HSE06 hybrid DFT predicts that Ca3HfTiMnO9 in P3m1 has a theoretical band gap of 3.52 eV.
PET-OMat-S (machine-learned potential) gives CInV₂ in P6₃/mmc, no. 194 a formation energy of -0.39 eV per atom.
HSE06 hybrid DFT gives RbErS2 in R-3m (+2% uniaxial strain along [1-100], other dimensions held) a largest spin moment on one atom of 2.962 μB.
r2SCAN meta-GGA gives Al₂NPSn₆ in C2/m, no. 12 a density of 6.127 g/cm³, a mean distance to the nearest neighbour of 2.637 Å, a lattice constant a of 11.45 Å, a lattice constant b of 3.500 Å, a lattice constant c of 11.02 Å and a β of the conventional cell of 95.15 °.
MACE-MPA-0 (machine-learned potential) predicts that Hf₂O₆RbSc in P4/mmm, no. 123 (remark: without LO-TO splitting) has a highest zone-center phonon frequency of 652 cm⁻¹.
MACE-MPA-0 (machine-learned potential) gives Al₅GeNi₆ in Cmmm, no. 65 a bulk modulus of 166 GPa.
rev-vdW-DF2 predicts that Ge₃SSe₂ in Amm2, no. 38 (-0.8% biaxial strain in the (001) plane) has a density of states within about 0.2 eV of the Fermi level of 0.079 states/eV per atom, an energy relative to the unstrained cell of 0.792 meV/atom and a mean in-plane stress, positive in tension of -0.639 GPa.
HSE06 hybrid DFT gives ordered Hf₁.₅Ti₀.₅CrSi₂ in Amm2, no. 38 (-1% uniaxial strain along [100]) a theoretical band gap of 0.00 eV.
DFT (PBEsol) predicts that Au₂GeS₂Se₂Sr in P2₁2₁2, no. 18 has a hole mass (harmonic mean over directions) of 0.469 m_e.
vdW-DF-cx predicts that Cu₄Pd₃Pt in P4/mmm, no. 123 (P4/mmm order with 50% unlike pairs) has a density of states within about 0.4 eV of the Fermi level of 1.131 states/eV per atom.
GFN1-xTB (tight binding) gives Mo₂NbSe₈W in Imm2, no. 44 (remark: doubtful: it relaxed to a cell whose proportions differ from the given one's by over 8%) a density of states within about 0.4 eV of the Fermi level of 0.357 states/eV per atom.
r2SCAN meta-GGA predicts that Nb4P5 in I4/m (+1% biaxial strain in the (001) plane) has a density of states within about 0.2 eV of the Fermi level of 0.500 states/eV per atom.
r2SCAN+rVV10 predicts that C₄H₉PO₄Te in Pc, no. 7 has a formation energy of -0.45 eV per atom.
SevenNet-l3i5 (machine-learned potential) predicts that Mg₄O₉Ta₂ in P321, no. 150 has an elastic Debye temperature of 408.8 K.
PET-OMat-S (machine-learned potential) gives Ru₃SnZn₂ in P3̄m1, no. 164 a formation energy of 0.05 eV per atom.
r2SCAN meta-GGA gives ordered ZrVSi₀.₂₅Ge₀.₇₅ in Pm, no. 6 a theoretical band gap of 0.00 eV.
r2SCAN+D3(BJ) predicts that C₁₀H₁₀Cl₂HgN₆O₂ in P1̄, no. 2 (at 4.5 GPa) has a longest distance from H to its first shell of neighbours of 1.081 Å and a change in volume of -15.45 %.
DD-r2SCANH gives Zn2LaBiO6 in R-3 a theoretical smallest direct gap of 4.227 eV.
DFT-LDA gives B₄ReU in Cmmm, no. 65 (remark: doubtful: it includes the strain energy of another functional's geometry) a formation energy of -0.52 eV per atom.
r2SCAN meta-GGA predicts that Ti3Mo5 in Imm2 has a density of states within about 0.2 eV of the Fermi level of 1.085 states/eV per atom.
HSE06 hybrid DFT gives LaSe₂ (lanthanum diselenide) in P4/nmm, no. 129 a density of states within about 0.2 eV of the Fermi level of 0.130 states/eV per atom.
DFT (PBEsol) gives MnNiSb₂ in P3̄m1, no. 164 (remark: not the ground state) a density of states within about 0.2 eV of the Fermi level of 0.715 states/eV per atom, a mean Fermi velocity of 4.313 10⁵ m/s, a spin polarisation near the Fermi level of -32.70 %, a shear modulus (Hill average) of 46.74 GPa, a Young's modulus (Hill average) of 121.1 GPa and an elastic constant C11 of 138.5 GPa.
Experiment gives SnSe2 (P-3m1) a formation enthalpy of -124.7 kJ/mol (298 K). AM05 predicts that 1T-SnSe2 in P-3m1 (remark: doubtful: it includes the strain energy of another functional's geometry) has a formation energy of -0.38 eV per atom.
HSEsol gives Co₂NiSn in P4/mmm, no. 123 a lowest optical phonon at the zone centre (negative if imaginary) of 127.8 cm⁻¹.